First-principles data

Q: What does DFT-r2SCAN give for a neutral Ba vacancy in Ba2MgMoO6 (Fm-3m) (Ba-rich)?
A: The unrelaxed formation energy is 10.57 eV and the change of net moment is 2 μB.

Q: What does DFT-r2SCAN give for the Rb2TiSi3O9(10-10) surface (P6_3/m, hexagonal) (terminated by half a plane of O over O)?
A: The outer atoms move out from slab middle (O) is -0.29 Å.

Task: estimate the r²SCAN+rVV10 with HSE06 band edges result for interstitial Te in defect chalcopyrite ZnGa2Te4 (I-4) (in the growth that favours it most) (remark: further charges may be stable).
Answer: formation energy with Fermi level at valence band top (charge -2) 6.04 eV

Q: What does r²SCAN+rVV10 give for the ScTeSe(001) surface (Cmcm, orthorhombic) (terminated by ScTeSe over ScTeSe)?
A: The outer atoms move out from slab middle (Sc) is -0.54 Å, the outer atoms move out from slab middle (Te) is 0.50 Å and the outer atoms move out from slab middle (Se) is -0.08 Å.